First-principles data

We ran r2SCAN meta-GGA on S migration by the vacancy mechanism in C (Fd-3m) (diamond-cubic, on C's site, paired with a vacancy of C, charge 0) (remark: The program warned of excitonic_instability at the lowest form or on the highest hop, so an electronic state may not be the lowest) and found that its barrier to long-range migration in three dimensions is 8.01 eV and its highest saddle-point energy for solute jumps is 8.01 eV. We ran r2SCAN meta-GGA on Cl migration by the vacancy mechanism in SrCl2 (fluorite-type, charge +1) and found that its migration energy for a nearest-neighbour jump of 3.50 Å is 0.21 eV. When diffusion of interstitial Mn in zinc blende BN (charge state +2, unpaired electrons: 1) is calculated with HSE06 hybrid DFT (remark: If the spin changes on the way, to 3 unpaired electrons, the barrier in r2SCAN could be as low as 2.72 eV; If the spin changes on the way, to 3 unpaired electrons, the barrier in HSE06 could be as low as 2.59 eV; In earlier runs, with structures that HSE06 relaxed itself, its barrier was 2.96 eV, so r2SCAN's may not suit this or the later methods; this method missed its lab check), the E_mig for diffusion in three dimensions is 2.73 eV. When diffusion of interstitial Cu in rutile SnO2 (charge state +1) is calculated with r2SCAN meta-GGA (remark: this method missed its lab check), the [0 0 1] migration barrier is 0.07 eV. We ran CCSD(T) embedded in RPA+ on diffusion of interstitial Zr in wurtzite GaN (charge state +2) (remark: The region's orbitals weren't clearly set apart from the rest in both structures, so the two regions may not be alike; this method missed its lab check) and found that its E_mig (within the (0 0 1) plane) is 1.65 eV. When diffusion of interstitial Ru in bulk 2H-WSe2 (charge state 0, unpaired electrons: 2) is calculated with r2SCAN meta-GGA, the E_mig within the (0 0 1) plane is 0.82 eV and the 3D migration energy Em (upper bound) is 2.63 eV. We ran HSE06 hybrid DFT on K migration by the interstitial mechanism in HfO2 (Pca21) (polar orthorhombic, charge +1) and found that its [1 0 0] migration barrier is 1.61 eV. We ran RPA+ on r2SCAN's orbitals on N migration by the interstitial mechanism in ZnSe (zinc-blende, charge 0, unpaired electrons: 1) (remark: this method missed its lab check) and found that its E_mig for diffusion in three dimensions is 1.26 eV. When vacancy-mediated W diffusion on the Au sublattice in fcc Au is calculated with r2SCAN meta-GGA, the barrier to long-range migration in three dimensions is 1.47 eV, the highest saddle-point energy for solute jumps is 1.47 eV, the diffusion activation energy is 1.82 eV, the formation energy of a vacancy is 0.46 eV and the Eb(sol–vac) (attraction positive) is 0.11 eV. We ran r2SCAN on a learned potential's paths on V_Ti migration in MAX-phase Ti2GaC (path: the easiest) and found that its barrier height for migration is 3.20 eV. When vacancy-mediated N diffusion on the Si sublattice in 4H-SiC (charge state -2, unpaired electrons: 1) is calculated with r2SCAN meta-GGA, the E_mig within the (0 0 1) plane is 5.86 eV and the highest saddle-point energy for solute jumps is 4.43 eV. We ran r2SCAN meta-GGA on K migration by the interstitial mechanism in ZnS (F-43m) (zinc-blende, charge +1) (remark: The lowest form's or the saddle's largest moves, in the smaller cell and then in HSE06, add up to over 0.8 Å, so HSE06's value is less sure) and found that its barrier to long-range migration in three dimensions is 0.28 eV.